Simulation summary

* gas-phase dissociative ionization e⁻ + Ru(OMe)2 → Ru(OMe) + OCH3⁺ (rearranged) + 2 e⁻: r2SCAN-D4//ωB97X-D3(BJ) (remark: not checked against measurements) 0 K thermochemical limit for the reaction 10.92 eV
* the gas-phase ion-pair formation e⁻ + RhCl3 → RhCl2⁺ + Cl⁻ + e⁻: ωB97M-V//ωB97X-D3(BJ) (remark: not checked against measurements; a ground state's spin is unsure) 0 K thermochemical limit for the reaction 8.69 eV
* half-monolayer (2×1) phase of O in triply coordinated sites on Mo(110), Cl atom (in Cl4Ta; bonded to Ta; one of 2 alike) of reacted TaCl5 (split into Cl4Ta (on Mo and O) and Cl (on Mo)), at a coverage of 0.89/nm²: RPBE ΔSCF on r2SCAN+rVV10 geometries (remark: not checked against measurements; other products may be lower) core-level shift (CLS) of Cl 2p3/2, after addition of the surface's pre-adsorption work function, with respect to the mean over the distinct Cl atoms bound to Ta in the free TaCl₅ molecule -2.47 eV
* aqueous protolysis reaction [Fe(NH₃)(H₂O)₅]³⁺ ⇄ [Fe(NH₃)(OH)(H₂O)₄]²⁺ + H⁺: ωB97M-V/SMD//B3LYP-D4 with no outer waters and a literature proton hydration energy (remark: this method missed its lab check; the method's mean absolute error on like measurements is 4.1 log units) acid ionization constant (pK_a) at 25 °C -7.3, standard Gibbs free energy change for the reaction at 25 °C -41.6 kJ mol⁻¹
* breakdown of Ir(CH₃)F₅ already adsorbed on Al/Ir-terminated IrAl(110) into IrF₅* and CH₃*: rev-vdW-DF2 (remark: this method missed its lab check; only an estimate, as no saddle converged) activation energy from the adsorbed reactant 1.11 eV
* pristine Rh(111), surface Rh atom (bonded to 9 Rh, and to 2 C of the adsorbate; 0.2 Å above the adsorbate-free surface's top heavy atom) beside intact adsorbed hexafluoroacetylacetone (enol), at a coverage of 1.01/nm²: r2SCAN on r2SCAN+rVV10 geometries atoms-in-molecules (AIM) charge on Rh in the ground state 0.06 e, Rh Bader charge (core-hole state, incl. hole charge) -0.06 e
* amorphous In-Zn oxide (In:Zn = 1:1), O atom (bonded to 4 Zn at 1.91 to 2.03 Å), defect-free, quenched sample 1: r2SCAN (remark: such values missed their lab check; a learned potential made the glass) nuclear quadrupole coupling constant C_Q of ¹⁷O 1.16 MHz, electric-field-gradient (EFG) asymmetry η 0.88
* rearranged F-containing amorphous Al₂O₃ after adsorption of 0.9 HF/nm², reaction HF(g) → HF(surface, split or whole), surface unit cell of 1.11 nm²: RPBE//r2SCAN+rVV10 (remark: not checked against measurements; a rebuilt layer, which a real surface needn't reach; one patch of a glass that a learned potential made) mean ΔE_rxn from zero up to this coverage -1.26 eV
* anatase (TiO₂), point defect Niᵢ: r2SCAN d_min(Ni–O), q = +3 1.79 Å
* aqueous cleavage of the B-N bond of B(OH)2-NHB(NH2)2 (a cluster model of boron nitride) by OH⁻, explicit solvation by 3 further H2O, 1 mol dm⁻³ etchant, by an associative mechanism: ωB97M-V/SMD//B3LYP-D4 (remark: this method missed its lab check) electronic energy of the post-reactive complex measured from the reactants at infinite separation -92.6 kJ mol⁻¹
* bare Ru(0001) surface, band of the N-N stretch of NH2 bonded to N and Ru (mixed with the skeletal bend at Ru bonded to N and 9 Ru; one mode per cell) at the reacting site after the step N2H4 → NHNH2* + H* (N2H4 dissociates at a bond to H), 1.0 nm² supercell: r2SCAN+rVV10 (remark: not checked against measurements; the product may have lower forms) out-of-plane IR intensity per cell 3.3 km/mol
* Pt, diffusion of platinum-site magnesium via platinum vacancies, path: the lowest for long-range travel: PBEsol (remark: a rival form or path lies close; this method missed its lab check) volume of migration, defined as +∂E_m/∂p 3.1 Å3, lowest slope of migration energy vs. tensile biaxial strain in the (111) plane among hop orientations -74 meV/%, strain derivative of the migration barrier for biaxial strain in the (111) plane (tensile positive), maximum over orientations -14 meV/%, minimum strain derivative of the migration barrier over orientations, uniaxial stress along [100] (tensile strain positive) -109 meV/%, (∂E_m/∂ε)_max over orientations, uniaxial stress along [100], tension positive 50 meV/%
* reaction Ti(N(CH3)2)(NH2)(Cp)* → Ti(HN(CH3)2)Cp(NH)* on N/Ti-terminated TiN(100): harmonic transition-state theory on r2SCAN+rVV10//rev-vdW-DF2 (remark: the same calculation in rev-vdW-DF2 missed its lab check on barriers; further bonds break past the saddle) log₁₀ of the forward rate constant k_f (s⁻¹) at 200 °C -4.5, log₁₀ of the forward rate constant k_f (s⁻¹) at 300 °C -1.4, log₁₀ of the forward rate constant k_f (s⁻¹) at 400 °C 0.8, log10 of the reverse rate coefficient in s⁻¹ at 300 °C 9.0
* gas-phase dissociative ionization e⁻ + PhNMe2 → Ph + NMe2⁺ + 2 e⁻, parent molecule: N,N-dimethylaniline: PBE0-D3(BJ)//ωB97X-D3(BJ) (remark: a ground state's spin is unsure; the ion is taken intact, though it has a lower isomer) 0 K thermochemical limit for the reaction 12.59 eV
* gas-phase reaction Ta(CH3)3Cl2 → Ta(CH3)Cl2 + C2H6: r2SCAN-D4//PBE0-D3(BJ) (remark: not checked against measurements; a ground state's spin is unsure) enthalpy change for the reaction at 298 K 173.8 kJ mol⁻¹
* β-Si3N4(0001) with 6.0 Cl and 6.0 NH per nm², recoil ejection of Cl from the surface, 1.50 nm² slab at 0 K, outermost Cl with 1 bond to substrate Si, launched at 5.867 eV along the outward normal, single run: r2SCAN molecular dynamics (remark: the fragment may still share charge with the slab where its flight was stopped) atomic-sphere magnetic moment of the Cl at t = 10.3 fs 0.00 μB, atomic-sphere magnetic moment of the Cl at t = 20.8 fs 0.00 μB, atomic-sphere magnetic moment of the Cl at t = 32.8 fs 0.00 μB, atomic-sphere magnetic moment of the Cl at t = 46.3 fs 0.00 μB, atomic-sphere magnetic moment of the Cl at t = 64.3 fs 0.31 μB
* first transition state in the aqueous oxidation of the Si-Sn bond of SiF3-SnH3 (a cluster model of SiGeSn) by H2O2, 3 further explicit waters, etchant at 1 mol/L, multistep oxidation; at this point: Si-O forms and H transfer: B3LYP-D4/C-PCM Si–Sn distance to the leaving group 2.580 Å, absolute value of the imaginary frequency 388 cm⁻¹, r(Si–O, forming) 1.966 Å, angle of the bond being formed to the leaving-group bond 92 deg
* wet-chemical oxidation of SiGe by aqueous H₂O₂ as modeled at the Si-Si bond of the SiH₂(OH)-Si(GeH₃)₃ cluster, 3 further explicit waters, etchant at 1 mol/L, a second alternative to the lowest path found, multistep oxidation: r2SCAN-D4/SMD//B3LYP-D4 (remark: this method missed its lab check) overall free-energy barrier ΔG‡ (25 °C, largest climb from the reactants or any earlier minimum) 65.2 kJ mol⁻¹
* the reaction CH2NHC* → CHNHC* + H* on Ni(111): harmonic transition-state theory on r2SCAN+rVV10//rev-vdW-DF2 (remark: the same calculation in rev-vdW-DF2 missed its lab check on barriers) log₁₀ of the forward rate constant k_f (s⁻¹) at 200 °C 6.8, log₁₀ of the forward rate constant k_f (s⁻¹) at 300 °C 7.9, log₁₀ of the forward rate constant k_f (s⁻¹) at 400 °C 8.7, log10 of the reverse rate constant in s⁻¹ at 300 °C, per site at unit coverages 8.0
* Cu_i in amorphous ZrO₂, electron chemical potential at midgap: r2SCAN+rVV10 on r2SCAN geometries (remark: not checked against measurements; a learned potential made the glass) most stable charge state 1 e
* thermal ALD of RuSi on Ru/Si-terminated CsCl-type RuSi(110) from Ru(C6H6)(chd), then SiH3Cl, doses: 10 Pa for 2 s then 100 Pa for 10 s, with 5 s purges, chd: 1,3-cyclohexadiene: a mean-field microkinetic model on optB88-vdW//rev-vdW-DF2 (worse than guessing on published processes) (remark: this model missed its lab check; growth from the precursor alone may be false; the model has no sink for the precursor's carbon, so any that stays limits growth; some by-products' volatility is assumed; saturation is unsure, as dense layers rebuild the surface; no growth of RuSi, with solid C favoured; that may be false, as this functional puts deposition too far uphill) net growth per cycle (GPC) of Ru at 100 °C 0.00 atoms/nm², net growth per cycle (GPC) of Si at 100 °C 0.00 atoms/nm², net growth per cycle (GPC) of Ru at 200 °C 0.00 atoms/nm², net growth per cycle (GPC) of Si at 200 °C 0.00 atoms/nm²
* amorphous In-Ga-Zn-O (In:Ga:Zn = 2:1:2), O atom (neighbours Ga at 1.83 Å (which has 3 O), In at 2.22 Å (5 O), In at 2.37 Å (6 O), In at 2.46 Å (6 O); 3.32 Å from the defect) at an O vacancy (charge +1; the missing O was bonded to 1 In and 2 Ga; nearest metals Ga at 1.7 Å, Ga at 1.9 Å, In at 2.6 Å, Ga at 3.1 Å and Zn at 3.4 Å): r2SCAN (remark: a learned potential made the glass; this form is never the stable one in HSE06) atomic s spin population ρ_s in the PAW sphere 0.005 electrons, p-orbital spin population in the atom's PAW sphere 0.063 electrons
* gas-phase dissociative ionization e⁻ + SiEt(NMe2)3 → Si(NMe2)3⁺ + C2H5 + 2 e⁻: PBE0-D3(BJ)//ωB97X-D3(BJ) (remark: not checked against measurements) 0 K thermochemical limit for the reaction 8.53 eV
* GaP, point defect W_Ga, defect conc. 1E20/cm3, q = +1, 2 unpaired e⁻, excl. free-carrier scattering: PBEsol (partly with r2SCAN force constants) + T-matrix and Boltzmann transport (remark: the same calculation in r2SCAN missed its lab check on dopants that give free carriers; leaves out scattering by the defect's spin or reorientation; from a small supercell, whose images affect the defect strongly) mean rate of pure mass-difference scattering of phonons by defects at 0.5 THz 0.032 ns⁻¹, mean rate of pure mass-difference scattering of phonons by defects at 1 THz 0.78 ns⁻¹, mean rate of pure mass-difference scattering of phonons by defects at 1.5 THz 11 ns⁻¹, mean rate of pure mass-difference scattering of phonons by defects at 2 THz 130 ns⁻¹, mean rate of pure mass-difference scattering of phonons by defects at 3 THz 27 ns⁻¹
* amorphous In-Ga-Zn oxide (In:Ga:Zn = 3:1:1), mean spectrum of 32 random O atoms, defect-free, 1 eV broadening, energy scale calibrated to ZnO's measured peak: LAK with a full core hole on r2SCAN geometries (remark: such values missed their lab check; a learned potential made the glass) O K-edge XANES onset energy at σ = 0.25 Mb 531.68 eV, O K-edge XAS centroid (528–548 eV) 538.37 eV, O K-edge NEXAFS peak position (1st of 2) 533.7 eV, energy of the 2nd of 2 peaks in the O K-edge XANES 537.5 eV
* amorphous SiO2 with 4.1 OH per nm², reaction [C2H3O2]* + Ru(EtCp)(dmpd) → dmpd* + [C2H3O2]Ru(EtCp)* (Ru(EtCp)(dmpd) = (2,4-dimethylpentadienyl)(ethylcyclopentadienyl)ruthenium) at a full inhibitor layer of acetic acid (bound by AcOH + OH* → C2H3O2* + H2O; 3.4 per nm²), 1.45 nm² cell: optB88-vdW//r2SCAN+rVV10 (remark: not checked against measurements; a higher saddle may lie on the way; crowded by its periodic images; from a constrained structure, not a true saddle; one patch of a glass that a learned potential made; the slab has a lower form) activation barrier from the adsorbed state 2.94 eV
* OH-terminated amorphous HfO₂ (6.7 OH nm⁻²), reaction [C2H3O2]* + HfCp2Cl2 → Cl* + [C2H3O2]Hf(C5H5)2Cl* (HfCp2Cl2 = dichlorobis(cyclopentadienyl)hafnium) at a full inhibitor layer of acetic acid (bound by AcOH + OH* → C2H3O2* + H2O; 6.7 per nm²), 1.19 nm² surface unit cell: ωB97M-V//r2SCAN+rVV10 (remark: not checked against measurements; a higher saddle may lie on the way; an unconfirmed saddle; one patch of a glass that a learned potential made) transition-state energy relative to the separated reactants 0.30 eV, activation barrier from the adsorbed state 1.36 eV
* a-InGaZnO₄ (low density, 4.75 g/cc), O atom (bonded to 1 In, 1 Ga and 1 Zn at 1.80 to 2.10 Å), defect-free quenched configuration #6: LAK on r2SCAN geometries (remark: such values missed their lab check; a learned potential made the glass) nuclear quadrupole coupling constant C_Q of ¹⁷O -4.05 MHz
* gas-phase ion-pair formation e⁻ + GeCl2(NHMe2) → GeCl(NHMe2)⁺ + Cl⁻ + e⁻: r2SCAN-D4//ωB97X-D3(BJ) (remark: not checked against measurements) 0 K thermochemical limit for the reaction 6.75 eV
* amorphous In-Ga-Zn-O (In:Ga:Zn = 1:1:2), O atom (bonded to 1 Ga and 3 Zn at 1.87 to 2.21 Å), defect-free quenched configuration #3: LAK on r2SCAN geometries (remark: such values missed their lab check; a learned potential made the glass) nuclear quadrupole coupling constant C_Q of ¹⁷O -4.34 MHz
* heavily tellurium-doped 3C-SiC (F-43m, doping concentration 1.5×10²¹ cm⁻³, 3.12% Si-site substitution), regular array of uncharged dopant atoms, r2SCAN-optimized cell of the undoped host, site point group -43m, spin-orbit effects omitted: LAK on r2SCAN geometries (remark: not checked against measurements; another form is close in energy, and other methods may prefer it) rigid-band Fermi level above the CBM of the pristine host at the same electron density 0.940 eV, DOS at the Fermi level in the rigid-band approximation (undoped host, same electron density) 5.6e+21 per eV per cm³
* L10 PtCd, (101) single crystal, transport along [010], fully diffuse surface scattering (p = 0): r2SCAN + a Boltzmann size-effect model (remark: not checked against measurements; its bulk resistivity comes from a calculation that missed its lab check) thin-film resistivity at 295 K and 5 nm thickness 15.6 μΩ cm, thin-film resistivity at 295 K and 10 nm thickness 10.8 μΩ cm, thin-film resistivity at 295 K and 20 nm thickness 7.90 μΩ cm